r²SCAN gives Sr2HfPtO6 (C2/m) a volume per atom of 13.0 Å³/atom. PBEsol+D3(BJ) predicts that α-oxygen (O) (remark: without LO-TO splitting) has a top zone-centre optical mode of 1603 cm-1. WC predicts that Zr₅NbN₆ (P-6m2, no. 187) has a N(E) within ~0.4 eV of EF of 0.305 states/eV per atom. r²SCAN gives Au₈Mn₃Cu (C2/m, no. 12) a ΔEf of -0.22 eV/atom. LDA gives NaHClBr (Cm, no. 8) a computed bandgap energy of 4.20 eV. GGA-PBEsol predicts that InNbO₃ (P4mm, no. 99) (remark: doubtful: it relaxed to a cell whose proportions differ from the given one's by over 8%) has a computed bandgap energy of 0.12 eV. HSE gives ordered Ca₃In₀.₅Ga₀.₅O (Fm-3m, no. 225) a N(E) within ~0.4 eV of EF of 0.456 states/eV per atom and a maximum phonon frequency at Γ (simulation cell) of 332.6 cm-1. r²SCAN predicts that Hf₄PdHg (P4/mmm, no. 123) (remark: doubtful) has a unit cell dimension c of 11.52 Å. HSE predicts that NbIrCoAl (F-43m) (remark: doubtful) has a computed bandgap energy of 0.46 eV. CHGNet 0.3.0 (machine-learned potential) gives LiRuF₆ (P312, no. 149) (biaxial ε∥ = +1%, (11-20) plane) an E_strain of 0.382 meV/atom and a mean in-plane stress (negative in compression) of 0.460 GPa. GGA-PBEsol predicts that RhGe₂ (Fm-3m, no. 225) (with the lattice vectors of RhSn₂) has a lowest optical-branch frequency at the BZ center (negative for an imaginary mode) of 78.97 cm-1. r²SCAN predicts that LiSr₂NS (P4/mmm, no. 123) has a volume per atom of 20.8 Å³/atom. r²SCAN predicts that CsLi₂F₃ (Immm, no. 71) has a lowest optical-branch frequency at the BZ center (negative for an imaginary mode) of 104.1 cm-1. r2SCAN+SOC gives Sr2PtAl (R3m) (remark: doubtful: it includes the strain energy of another functional's geometry) a ΔEf of -0.70 eV/atom. MACE-MPA-0 (machine-learned potential) predicts that La3Y3Zn3Mg2Al (Imm2) has a B0 of 46 GPa. LDA gives Hf₂NbCN₂ (I4/mmm, no. 139) a N(E) within ~0.2 eV of EF of 0.284 states/eV per atom.